Q: What does ωB97M-V//r2SCAN+rVV10 give for atomic Cl adsorbed on fluorinated monoclinic HfO2(001), with 7.6 bridging F per nm² (coverage of 0.95 nm⁻²) (remark: not checked against measurements; one of several forms of this termination; the surface is metastable, as it has a lower form)?
A: The adsorption energy E_ads (negative = exothermic) is -0.82 eV and the Ead referenced to 0.5 Cl2 is 0.43 eV.

Task: estimate the rev-vdW-DF2 result for B20 CoSi (P213) (remark: not checked against measurements).
Answer: harmonic ΔG of formation at 200 °C -0.569 eV per atom, harmonic ΔG of formation at 300 °C -0.567 eV per atom and harmonic ΔG of formation at 400 °C -0.565 eV per atom

Task: estimate the transition-state theory on HSE06-D3(BJ)//r2SCAN+rVV10 result for bis(cyclopentadienyl)dihydridomolybdenum adsorbed on a full inhibitor layer of bis(dimethylamino)dimethylsilane (bound by SiMe2(NMe2)2 + H* → SiC4H12N* + C2H7N; 1.8 per nm²), less one molecule per cell, on amorphous Al2O3 with 7.2 OH/nm² (supercell area 1.11 nm², p_gas = 10 Pa) (remark: not checked against measurements; one patch of a glass that a learned potential made; the slab has a lower form; with estimated vibrations).
Answer: log10 θeq of the intact molecule at 250 °C, neglecting reactions -1.9

Q: What does r2SCAN+rVV10 give for P42/nmc-phase HfO2 whose cation sites are 6.25% Ca and whose O sites are 3.12% vacant, the vacancies compensating the dopant (cell and ions relaxed to zero stress, single Hf30Ca2O62 SQS cell) (remark: this method missed its lab check; the tetragonal cell is distorted, and is tetragonal only on average)?
A: The mean static relative permittivity at constant strain is 27.8, the ε_min^S (static, smallest principal value) is 25.7, the intermediate principal static κ at fixed strain is 26.0 and the largest principal static dielectric constant at fixed strain is 31.7.

Q: What does RPBE//rev-vdW-DF2 give for the reaction CH3C(O)NCH* + O* → CH3C(O)NC* + OH* on Ir(111)?
A: The ETS − EIS, with the reactants adsorbed separately as the initial state is 1.16 eV.

Q: What does HISS give for a vacancy of O next to interstitial H in bixbyite In2O3 (Ia-3) (net spin 1 μB at charge +2 and 0 μB at charge +1, in a metastable form at charge +1) (remark: one charge is never the lowest (negative U); the pair isn't bound at some charges; from an extrapolated curve; such barriers missed their lab check, and real ones can be far lower)?
A: The classical electron trapping barrier from configuration-coordinate potential energy curves, defect charge +2 before capture is 0.00 eV and the Marcus barrier for electron capture in charge state +2 is 0.01 eV.

Q: What does optB88-vdW//rev-vdW-DF2 give for the reaction SiH3SiH2* → SiH3* + SiH2* on Mo/Si-terminated tetragonal MoSi2(110) (remark: not checked against measurements; an adsorbate has partly split)?
A: The surface reaction energy ΔE, each adsorbate in its own cell is -0.05 eV.

Task: estimate the r2SCAN+rVV10 result for Cl* on clean β-Ga2O3(010) (coverage of 0.73 nm⁻²) (remark: the gap nearly closes, so it's sensitive to the cell and method; the surface is metastable, as it has a lower form).
Answer: ΔEc,nl on adsorption (nonlocal dispersion term) -0.12 eV, adsorption-induced change in zero-point energy 0.04 eV and largest harmonic wavenumber of the adsorbed species 301 cm^-1